Simulation summary

## amorphous InGaZnO_x (In/Ga/Zn molar ratio 2/1/2), O atom (bonded to 2 In, 1 Ga and 1 Zn at 1.87 to 2.26 Å), non-defective cell, melt-quench realization 3
HSE06 on r2SCAN geometries results
remark: such values missed their lab check; a learned potential made the glass
¹⁷O QCC (C_Q): 3.12 MHz

## antipolar orthorhombic (Pbca) ZrO2 with Sr on 3.12% of the cation sites and compensating vacancies on 1.56% of the O sites, clamped to the polar phase's (111) plane at 0% biaxial strain, in its own lowest orientation, one quasi-random Zr31SrO63 cell
r2SCAN+rVV10 results
remark: not checked against measurements
relative energy (polar Pca2_1 film = 0): -12.3 meV per formula unit

## amorphous InGaZnO_x (In/Ga/Zn molar ratio 3/1/2), Ga atom (bonded to 5 O at 1.86 to 2.05 Å), non-defective cell, melt-quench realization 5
DFT-r2SCAN results
remark: such values missed their lab check; a learned potential made the glass
C_Q(⁷¹Ga): -18.6 MHz
η (EFG): 0.74

## gas-phase reaction Te(NHMe)2 → TeH(NHMe) + HN=CH2
CCSD(T)//PBE0-D3(BJ) results
remark: not checked against measurements
298 K reaction enthalpy: 76.2 kJ mol⁻¹

## HfO2 on GaAs(110), O atom (bonded to 3 Hf at 2.06 to 2.10 Å; 4.2 Å into the amorphous HfO2 from the interface) in a stack
DFT-HSE06 results
remark: one small model of the interface
q_O (IAO, ground state): -0.77 e

## HfO2 (P42/nmc), Ru on Hf's site
DFT-HSE06 results
remark: this charge state isn't settled
shortest Ru–O bond length, q = -4: 2.04 angstrom
magnitude of the Ru displacement from its lattice site for defect charge -4: 1.30 angstrom

## SiF2* → SiF* + F* on Ir(211)
harmonic transition-state theory on r2SCAN+rVV10//rev-vdW-DF2 results
remark: the same calculation in rev-vdW-DF2 missed its lab check on barriers
log10(k1/s⁻¹), forward step, T = 200 °C: 5.0
log10(k1/s⁻¹), forward step, T = 300 °C: 6.3
log10(k1/s⁻¹), forward step, T = 400 °C: 7.2
log10 of the reverse rate coefficient in s⁻¹ per surface site at 300 °C, for unit coverages of the reacting species: 5.2
log10 of the reaction probability per incident gas molecule at 300 °C: 0.0

## amorphous SrTiO3, reaction Ti-O + H2O → Ti-OH + H-O of one molecule with one Ti-O bond, at one 1.78 Å bond picked as typical, with the attacked Ti bonded to 4 O, and the leaving O to 1 Ti and 3 Sr at angles of 99°, 108° and 133° to the bond, with the molecule beside it, before it reacts
r2SCAN+rVV10 results
remark: a learned potential made the glass; other bonds change too
q_Bader(attacked Ti): 2.15 e
QTAIM charge of the leaving O atom: -1.26 e
AIM charge on the oxygen atom from the reactant molecule: -1.37 e
Bader charge q(H) of the transferred atom: 0.64 e

## P21/c-phase Hf0.5Zr0.5O2 doped with germanium (3.12% of cations) and containing uncompensated oxygen vacancies (1.56% of oxygen sites), unstressed, disorder represented by a single Zr16Hf15GeO63 quasirandom cell
r2SCAN+rVV10 results
effective coordination number (ECN) of Ge: 3.0
mean interatomic distance from Ge to its bonded neighbors: 1.964 angstrom
effective coordination number (ECN) of Hf: 6.7
mean interatomic distance from Hf to its bonded neighbors: 2.124 angstrom
effective coordination number (ECN) of Zr: 6.6
mean interatomic distance from Zr to its bonded neighbors: 2.137 angstrom

## ZB gallium arsenide, molybdenum-on-gallium substitution, net charge: +1, number of unpaired electrons: 2
DFT-PBEsol results
remark: from a small supercell, whose images affect the defect strongly
direction-independent on-site spring constant k of molybdenum: 15.2 eV/Å²

## an extra Na atom in porous organosilicate glass (SiCOH) with two methyl groups to three Si, charge +1, Fermi level at mid-gap, mean over cells' lowest sites
DD-PBE0 on r2SCAN geometries results
remark: not checked against measurements; the glass is a bond-switching model
E_sol vs. isolated Na atom: -3.09 eV

## polar orthorhombic (Pca21) Hf0.5Zr0.5O2 with Al on 6.25% of the cation sites and compensating vacancies on 1.56% of the O sites, (001) film, -1% biaxial strain, Hf15Zr15Al2O63 SQS cell, single domain, axis 1 = long axis, axis 3 ∥ P (fluorite reference)
r2SCAN+rVV10 results
piezoelectric tensor component e33 at fixed internal coordinates: 0.59 C/m2
e33 (internal-strain contribution): -1.74 C/m2
clamped-ion component C33 of the elastic tensor: 459 GPa